First-principles data

Ti2Bi (space group I4/mmm), (001) surface | r2SCAN+rVV10 | surface energy: 0.69 J/m2
BiLi<sub>3</sub>O<sub>6</sub>Zn<sub>2</sub>(2-1-13) surface (space group P3<sub>1</sub>12) | r2SCAN+rVV10 (remark: may be polar) | surface energy: 1.11 J/m2
ternary skutterudite Rh2Ge3Se3 (space group R-3), (10-14) surface | r2SCAN meta-GGA | surface energy: 1.03 J/m2
Ba<sub>3</sub>InIr<sub>2</sub>O<sub>12</sub>ScSr<sub>3</sub>(10-11) surface (space group R32) | r2SCAN meta-GGA (remark: perhaps lowered by a distortion) | surface energy: 1.39 J/m2
C<sub>3</sub>Ti<sub>2</sub>V<sub>2</sub>(001) surface (space group C2/m) | r2SCAN meta-GGA | surface energy: 2.54 J/m2
O<sub>21</sub>PbTa<sub>3</sub>Y<sub>8</sub>(111) surface (space group C2) | r2SCAN meta-GGA (remark: may be polar) | surface energy: 1.24 J/m2
CuIn<sub>3</sub>Na<sub>4</sub>S<sub>12</sub>Sc<sub>2</sub>Zr(101) surface (space group P2<sub>1</sub>/m) | r2SCAN+rVV10 | surface energy: 0.51 J/m2
O<sub>3</sub>TiTl<sub>2</sub>(102) surface (space group Pnma) | r2SCAN meta-GGA | surface energy: 0.28 J/m2